First-principles data

1. SiAsS (P-1): optB86b-vdW formation energy per atom -0.3 eV per atom
2. Cu3VSe4 (P-43m): HSE06 formation energy per atom -0.6 eV per atom
3. CaCu3Ti4O12 (Im-3): PBEsol formation energy per atom -2.4 eV per atom
4. ScNi2Al (Fm-3m): r2SCAN formation energy per atom -0.6 eV per atom